the reactant complex of the gas-phase ligand exchange WH2Cp2 + Al(CH3)3 → WH(CH3)Cp2 + AlH(CH3)2, singlet
functional: ωB97X-D3(BJ)
entropy relative to the separated reactants at 298 K and 1 bar: -179.3 J/(mol K)
d(W–Al) of the additional bond between the reactants: 3.05 angstrom
Mayer bond order of the additional W–Al bond between the two reactants: 0.29
Hirshfeld fragment charge (first reactant): 0.37 e

gas-phase dissociation HfF4(OMe2)⁺ (in loosely held pieces) → HfF3(OMe2) + F⁺
functional: ωB97M-V//ωB97X-D3(BJ)
remark: not checked against measurements
fragmentation energy at 0 K: 14.08 eV

freestanding (011)-oriented Hf0.5Zr0.5O2 thin film 4 cation layers thick, cut from the ferroelectric orthorhombic Pca2_1 phase, polar along c, Hf and Zr ordered in alternate layers, positive face with 3 adsorbed H2O minus 1 H⁺, negative face with 3 adsorbed H2O plus 1 H⁺, all per 37 Å²
functional: r²SCAN+rVV10
remark: not checked against measurements
average bond length of 3-fold coordinated O at the negative polar surface: 2.09 angstrom
average Bader charge of O bonded to 3 cations at the negative polar face: -1.30 e
average cation–OH bond length for 1-fold coordinated OH on the negative polar surface: 2.14 angstrom
⟨q_Bader⟩ for OH coordinated by 1 cation on the negative polar face: -0.68 e
mean metal–OH distance for OH bonded to 2 metal atoms at the negative polar face: 2.23 angstrom
average Bader charge of OH coordinated to 2 cations on the negatively polarized surface: -0.71 e

gas-phase ion-pair formation e⁻ + Zr(OtBu)4 → Zr(OtBu)3⁺ + OtBu⁻ + e⁻
functional: B2GP-PLYP-D3(BJ)//ωB97X-D3(BJ)
remark: not checked against measurements
thermochemical reaction threshold ΔE(0 K): 8.80 eV

the gas-phase dissociation PCl2(OSiMe3)⁻ → PCl2⁻ + OSiMe3
functional: ωB97M-V//ωB97X-D3(BJ)
remark: not checked against measurements
fragmentation energy at 0 K: 3.72 eV

a Ga dangling bond (backed by two As and one O) near the interface of Al2O3 on Ga-terminated GaAs(001), 0.8 Å into the GaAs from interface 1, the upper cation-terminated (001) face of GaAs against Al2O3, total charge 0, reaction: Ga• + H2O → Ga-OH + H
functional: HISS
remark: one path at one site in one model; the released atom ends up bonded, not free; an end point may not be fully relaxed; not checked against measurements
IS energy referenced to the separated reactants, neutral dangling bond and gas-phase H2O: -0.44 eV

w-AlN:Lu with Lu at 33.3% of cation sites, (0001) thin film under +3% biaxial strain, one quasirandom Al32Lu16N48 supercell
functional: r²SCAN+rVV10
crystal volume per cation-sublattice site: 24.84 Å3
lattice parameter ratio c/a: 1.446
ū (cell-averaged internal parameter): 0.4090
mean of the two in-plane normal stresses (positive in tension): 7.6 GPa

hafnium monosilicide (HfSi) [Pnma, no. 62], Si-rich by 0.2 at.%
functional: RPBE + transition-state theory with r²SCAN vibrations
remark: the same calculation in r2SCAN missed its lab check on diffusion in compounds; a lower path may exist
local Arrhenius slope −k_B ∂ln D/∂(1/T) at 300 °C for net-transport, non-tracer D of whole formula units along a: 4.12 eV
base-10 logarithm of the formula-unit diffusion coefficient for net, non-tracer transport parallel to a, in cm²/s, at 100 °C: -58.4
base-10 logarithm of the formula-unit diffusion coefficient for net, non-tracer transport parallel to a, in cm²/s, at 300 °C: -39.2
base-10 logarithm of the formula-unit diffusion coefficient for net, non-tracer transport parallel to a, in cm²/s, at 400 °C: -33.8

CH3CH(CH2)CH3* on Al-terminated θ-CuAl2(001), A = 1.46 nm²
functional: rev-vdW-DF2
remark: not checked against measurements; the surface itself rearranges; at best metastable in rev-vdW-DF2; may be far too high, as forms that rebuild the surface were set aside
mean reaction energy per adsorbate for forming the adlayer from CH4(g) and H2(g), at 6.2 nm⁻²: 2.86 eV

wurtzite AlN co-doped with Mg (16.7% of cation sites) and Ti (16.7% of cation sites), (0001) thin film under +1% biaxial strain, one quasirandom Al32Mg8Ti8N48 supercell
functional: r²SCAN+rVV10
ECN(Al): 3.9
mean bond length around Al: 1.901 angstrom
ECN(Mg): 3.9
mean bond length around Mg: 2.059 angstrom
ECN(Ti): 3.9
mean bond length around Ti: 1.926 angstrom

amorphous In-Ga-Zn-O (In:Ga:Zn = 4:1:1), In atom (neighbours O at 2.11, 2.12, 2.14, 2.26, 2.32 and 2.38 Å; H at 2.20 Å; nearest metal In at 3.24 Å; 2.2 Å from the defect) at interstitial H (charge 0; as H on metal; nearest metals In at 2.2 Å, In at 2.6 Å, Ga at 2.6 Å, In at 2.7 Å and In at 3.0 Å)
functional: HSE06 on r²SCAN geometries
remark: a learned potential made the glass; the structure isn't a minimum in HSE06; this form is never the stable one in HSE06
l = 0 component of the spin population in the atom's PAW augmentation sphere: -0.014 electrons
on-site p spin magnetisation within the PAW radius: -0.003 electrons
l = 2 spin population in the atom's PAW augmentation sphere: 0.011 electrons

gaseous ZnEt2(OMe2), name: (dimethyl ether)diethylzinc
functional: binary-encounter-Bethe (BEB) theory on Hartree-Fock orbitals with an ωB97M-V threshold
remark: not checked against measurements
total electron-impact ionization cross section at 10 eV: 0.397 Å²
total electron-impact ionization cross section at 12 eV: 1.02 Å²
total electron-impact ionization cross section at 15 eV: 2.79 Å²
total electron-impact ionization cross section at 20 eV: 7.24 Å²
total electron-impact ionization cross section at 30 eV: 14.1 Å²
total electron-impact ionization cross section at 50 eV: 20.0 Å²

α-cristobalite SiO2 (101) with silanol number α_OH = 4.9 nm⁻² (single silanols), surface O atom (bonded to H and Si, and to Zr of the adsorbate; level with the adsorbate-free surface's top heavy atom) beside the adsorbed product of the step O-ZrCl3* + H2O → O-ZrCl2(OH)* + HCl (earlier: ZrCl4 binds at O-H and loses Cl as HCl), surface coverage 0.61 nm⁻²
functional: r²SCAN ΔSCF on r²SCAN+rVV10 geometries
remark: its lab check passed, but had no case like this; the product may have lower forms
O 1s binding energy (referenced to the vacuum level of the adsorbate-free surface, calibrated to one measured line): 539.17 eV
O 1s CLS relative to the substrate component: 1.20 eV
initial-state term of ΔE_B(O 1s) relative to the substrate line: 0.91 eV
final-state contribution to the O 1s core-level shift relative to the substrate peak: 0.29 eV

the reaction Ru(CH2CHCHCH2)(PhEt)* → Ru(CH2CHCHCH)(PhEt)* + H* on Ru(0001), PhEt: ethylbenzene
functional: RPBE//rev-vdW-DF2
intrinsic activation energy of the surface step, from the adsorbed reactant: 0.84 eV
saddle-point energy with respect to the gaseous reactant: 0.44 eV

gas-phase reaction TiCl3(OSiH3) → TiCl2(OSiH3) + Cl
functional: a collision-limit estimate on r²SCAN-D4//PBE0-D3(BJ)
remark: not checked against measurements
log10 k_∞ (s⁻¹), upper bound, 200 °C: -27.8
log10 k_∞ (s⁻¹), upper bound, 300 °C: -19.8
log10 k_∞ (s⁻¹), upper bound, 400 °C: -14.2

Ag in place of one Ni atom 0.3 Å below the Ni/Si-terminated NiSi(111) surface, axes b < a < c
functional: r²SCAN+rVV10 on rescaled rev-vdW-DF2 geometries
remark: the same calculation in rev-vdW-DF2 missed its lab check on pure metals
energy to replace one nickel atom with silver, using solid silver and ferromagnetic solid nickel as reservoirs: 1.33 eV
segregation energy relative to the equivalent site 4.0 Å below the surface (negative if this site is favored): -1.18 eV